First-principles data

r2SCAN with semicore states gives an In atom (bonded to 6 O at 2.07 to 2.52 Å) in amorphous In2O3 (defect-free, quenched sample 7) (remark: such values missed their lab check, which had only other elements; a learned potential made the glass; the sign means little, as η is near 1) a ¹¹⁵In NQCC (C_Q) of 294 MHz.
HSE06 hybrid DFT gives Hf-site Pd in m-HfO2 (charge +2, spin 1, about C1 symmetry, nucleus: Hf with 7 O at 2.02 to 2.28 Å, 4.11 Å from the atom with the most spin) (remark: hardly checked against measurements for such a metal; the isotropic part lacks core polarization) a hafnium-177 hyperfine interaction tensor eigenvalue closest to zero of -8.87 MHz, a hafnium-177 hyperfine interaction tensor eigenvalue with the middle absolute value of -9.44 MHz and a principal component of A(¹⁷⁷Hf) with the largest absolute value of -10.1 MHz.
r2SCAN molecular dynamics gives the recoil ejection of CuBr from the surface of initially clean Cu(111) with 6.1 Br atoms added per nm² (outward normal recoil on the CuBr moiety as a whole, bridging ligands shared with neighbours included, surface coordination 9 Cu-Cu/2 Br-Cu, Cu 2.03 Å down from the highest atom, 0.66 nm² surface cell, 0 K, 6.232 eV, one trajectory) a Δz of CuBr at 20.69 fs of 0.590 angstrom, a Δz of CuBr at 36.86 fs of 1.01 angstrom, a Δz of CuBr at 59.95 fs of 1.58 angstrom, a Δz of CuBr at 81.25 fs of 2.05 angstrom, a Δz of CuBr at 106.4 fs of 2.56 angstrom and a Δz of CuBr at 131.56 fs of 3.02 angstrom.
ωB97M-V/SMD//B3LYP-D4 gives the transformation of CH3C(O)OOH plus SiF2(OH)(GeH3) into CH3COOH plus SiF2(OH)(OGeH3) under aqueous conditions (undissociated solutes at 1 mol L⁻¹ in pure water, no explicit solvent molecules) (remark: checked against only a few measurements) a G(products) − G(reactants) at 25 °C of -474.9 kJ/mol and a ΔE_rxn (electronic) of -480.4 kJ/mol.